Calculated properties

Q: What does PBEsol on HSE06 geometries give for the Zr-Ge pair (ZrSi–GeSi) in low quartz (silicon(IV) oxide) (charge -1, spin 1/2, about C1 symmetry, nucleus: O with 2 Si at 1.61 to 1.62 Å, 3.2 Å from the atom with the most spin) (remark: a lower, rearranged state exists)?
A: The isotropic ¹⁷O hyperfine coupling a is -10.3 MHz, the axial ¹⁷O hyperfine coupling b (A∥ = a + 2b) is -1.06 MHz, the quadrupole coupling eQVzz/h of ¹⁷O is -5.44 MHz and the net spin on the atom (in its Voronoi cell) is 0.017 electrons.